Task: estimate the r2SCAN+rVV10 result for a C atom (bonded to H, 2 C and Ru; one of 5 alike) of intact adsorbed RuCpEt(CO)2 on Ru(0001) with a quarter monolayer of atomic oxygen adsorbed at hcp hollows in a (2×2) arrangement (coverage 0.99 per nm²) (remark: at best metastable, as a reacted form is lower).
Answer: bond length C-H 1.08 Å, shortest bond length C-C 1.41 Å, longest bond length C-C 1.44 Å, bond length C-Ru 2.26 Å and height above the adsorbate-free surface's top heavy atom 3.2 Å

Q: What does r2SCAN+rVV10 give for a C atom (in C11H13Hf; bonded to H, 2 C and Hf; one of 9 alike) of reacted HfCp2Me2 (split into C11H13Hf (on Mo) and CH3 (on Mo)) on bare Mo(110) (coverage 0.89 per nm²) (remark: other products may be lower)?
A: The bond length C-H is 1.09 Å, the shortest bond length C-C is 1.41 Å, the longest bond length C-C is 1.42 Å, the bond length C-Hf is 2.54 Å and the height above the adsorbate-free surface's top heavy atom is 3.2 Å.

Task: estimate the r2SCAN+rVV10 result for a C atom (bonded to 2 H, C and S) of intact adsorbed EtSH on bare AlN(10-10) (coverage 1.08 per nm²) (remark: at best metastable, as a reacted form is lower).
Answer: bond length C-H 1.09 Å, bond length C-C 1.52 Å, bond length C-S 1.84 Å and height above the adsorbate-free surface's top heavy atom 3.1 Å

Q: What does r2SCAN+rVV10 give for a C atom (in C2H5; bonded to 3 H and C) of reacted AlEt3 (split into C4H10Al (on O) and C2H5 (on Ga)) on amorphous InGaZnO4 with a surface OH density of 6.9 nm⁻² (coverage 0.86 per nm²) (remark: one small patch, and a learned potential made the glass; the surface is metastable, as it has a lower form; other products may be lower)?
A: The bond length C-H is 1.09 Å, the bond length C-C is 1.53 Å and the height above the adsorbate-free surface's top heavy atom is 0.7 Å.

Task: estimate the r2SCAN+rVV10 result for a C atom (in CH3; bonded to 3 H, and to Al of the surface) of reacted InMe3 (split into C2H6In (on Al) and CH3 (on Al)) on clean Al(111) (coverage 0.91 per nm²) (remark: other products may be lower).
Answer: bond length C-H 1.09 Å, bond length C-Al (to the surface) 2.01 Å and height above the adsorbate-free surface's top heavy atom 2.6 Å

Q: What does r2SCAN+rVV10 give for a C atom (bonded to 2 H, O and C) of intact adsorbed EtOH on pristine monoclinic HfO2(-111) (coverage 0.76 per nm²)?
A: The bond length C-H is 1.09 Å, the bond length C-O is 1.43 Å, the bond length C-C is 1.51 Å and the height above the adsorbate-free surface's top heavy atom is 1.9 Å.

Task: estimate the r2SCAN+rVV10 result for a C atom (in C8H21HfN2; bonded to 2 H, N and C; C-N 1.46 Å, C-C 1.53 Å; one of 3 alike) of the adsorbed product of the step O-Hf(NEt2)3* → O-HfH(NEt2)2* + EtN=CHMe (earlier: Hf(NEt2)4 binds at O-H and loses NEt2 as HNEt2) on low-cristobalite SiO2 (101) facet terminated by single silanols at 4.9/nm² (coverage 0.61 per nm²) (remark: the product may have lower forms).
Answer: bond length C-H 1.10 Å and height above the adsorbate-free surface's top heavy atom 2.0 Å

Q: What does r2SCAN+rVV10 give for a C atom (bonded to 3 H and C; one of 4 alike) of intact adsorbed Hf(OEt)4 on hydroxylated α-Al2O3(0001) (15.3 bridging OH/nm²) (coverage 0.73 per nm²)?
A: The bond length C-H is 1.09 Å, the bond length C-C is 1.52 Å and the height above the adsorbate-free surface's top heavy atom is 3.5 Å.

Task: estimate the r2SCAN+rVV10 result for a C atom (bonded to H, O and 2 C) of intact adsorbed iPrOH on clean Ge(100)-p(2×2) with buckled dimers (coverage 0.78 per nm²).
Answer: bond length C-H 1.10 Å, bond length C-O 1.48 Å, bond length C-C 1.51 Å and height above the adsorbate-free surface's top heavy atom 1.4 Å

Task: estimate the r2SCAN+rVV10 result for a C atom (in C3H7Cl2Si; bonded to 3 H and C) of reacted Si(nPr)Cl3 (split into C3H7Cl2Si (on O and Zr) and Cl (on Zr)) on hydroxylated (-111) surface of monoclinic ZrO2 with 4.5 bridging OH groups per nm² (coverage 0.75 per nm²) (remark: other products may be lower).
Answer: bond length C-H 1.09 Å, bond length C-C 1.52 Å and height above the adsorbate-free surface's top heavy atom 4.6 Å

Q: What does r2SCAN+rVV10 give for a C atom (bonded to H and 2 C, and to Ti of the surface; C-C 1.36 to 1.48 Å, C-surface Ti 2.74 Å; one of 2 alike) of intact adsorbed pyridine on bare TiN(100) (coverage 0.86 per nm²)?
A: The bond length C-H is 1.09 Å and the height above the adsorbate-free surface's top heavy atom is 2.4 Å.

Q: What does r2SCAN+rVV10 give for a C atom (bonded to 3 H and Si; one of 3 alike) of intact adsorbed SiMe3(OMe) on clean RuAl(110) (coverage 1.00 per nm²) (remark: at best metastable, as a reacted form is lower)?
A: The bond length C-H is 1.09 Å, the bond length C-Si is 1.87 Å and the height above the adsorbate-free surface's top heavy atom is 5.1 Å.

Q: What does r2SCAN+rVV10 give for a C atom (bonded to H and 2 C; one of 3 alike) of intact adsorbed pyridine on bare CoSi2(111), ending in a Si-Co-Si trilayer (coverage 0.91 per nm²)?
A: The bond length C-H is 1.08 Å, the shortest bond length C-C is 1.38 Å, the longest bond length C-C is 1.39 Å and the height above the adsorbate-free surface's top heavy atom is 4.0 Å.

Q: What does r2SCAN+rVV10 give for a C atom (in C4H10AlO; bonded to 3 H and C; one of 2 alike) of reacted AlMe2(OiPr) (split into C4H10AlFO (with F from the slab, on F) and CH3 (on Si)) on β-Si3N4(0001) with 6.0 F and 6.0 NH per nm² (coverage 0.67 per nm²) (remark: other products may be lower)?
A: The bond length C-H is 1.09 Å, the bond length C-C is 1.52 Å and the height above the adsorbate-free surface's top heavy atom is 2.5 Å.

Task: estimate the r2SCAN+rVV10 result for a C atom (in C2H5Zn; bonded to 2 H, C and Zn) of reacted ZnEt2 (split into C2H5Zn (on Cu) and C2H5 (on Cu)) on clean Cu(111) (coverage 0.67 per nm²) (remark: other products may be lower).
Answer: bond length C-H 1.09 Å, bond length C-C 1.53 Å, bond length C-Zn 1.96 Å and height above the adsorbate-free surface's top heavy atom 3.9 Å

Q: What does r2SCAN+rVV10 give for a C atom (bonded to H and 2 C, and to Ni of the surface; one of 2 alike) of intact adsorbed pyridine on bare NiSi(010), in the setting Pnma, whose b is the shortest axis (coverage 0.89 per nm²) (remark: the thin slab distorts; the surface is metastable, as it has a lower form)?
A: The bond length C-H is 1.08 Å, the shortest bond length C-C is 1.39 Å, the longest bond length C-C is 1.48 Å, the bond length C-Ni (to the surface) is 2.10 Å and the height above the adsorbate-free surface's top heavy atom is 2.2 Å.